First-principles data

compound & symmetry & case & method & remark & formation energy relative to that of off-center Cl on Zr's site [eV] \\
\hline
zirconium silicide ZrSi$_{2}$ & Cmcm, No. 63 & Cl on Si's site near Si on Zr's site & RPBE & not checked against measurements & -0.32 \\